DFT results

r²SCAN+rVV10 gives a free-standing (001) film of 6 cation layers cut from monoclinic (P21/c) Hf0.5Zr0.5O2 (Hf and Zr in alternate planes, with 2 × (O replaced by NH) on each face per 27 Å² cell) (remark: not checked against measurements; sensitive to the arrangement of H) an average bond length d of NH2 with 2 cation neighbors on the higher-vacuum-level side of 2.40 Å, an average Bader charge q(NH2) at sites with 2 nearest-neighbour cations on the face of higher vacuum level of -0.69 e, a mean bond distance from O to its 2 nearest-neighbor cations at the surface where the vacuum level is higher of 2.01 Å, an avg. O Bader charge (bound to 2 cations, higher-E_vac face) of -1.27 e, a mean bond distance from O to its 3 nearest-neighbor cations at the surface where the vacuum level is higher of 2.07 Å and an avg. O Bader charge (bound to 3 cations, higher-E_vac face) of -1.29 e. r²SCAN+rVV10 gives a free-standing (001) slab of monoclinic (P21/c) HfO2 with 6 cation layers (26 Å² surface cell, 1 NH3 added to each of the top and bottom faces) (remark: not checked against measurements; sensitive to the arrangement of H) an average bond length d of NH2 with 2 cation neighbors on the lower-vacuum-level side of 2.25 Å, an atoms-in-molecules (AIM) charge averaged over NH2 species bonded to 2 cations on the face with the lower-lying vacuum level of -0.58 e, a mean M–(μ_2-O) bond distance on the face with the lower vacuum energy level of 2.01 Å, an average Bader charge Q_B of oxygen with 2 neighbouring cations at the face where the vacuum level is lower of -1.29 e, a mean M–(μ_3-O) bond distance on the face with the lower vacuum energy level of 2.10 Å and an average Bader charge Q_B of oxygen with 3 neighbouring cations at the face where the vacuum level is lower of -1.32 e.